Calculated properties

[r2SCAN] paraelectric K2SeO4: splitting of the top two valence bands = 0.00 eV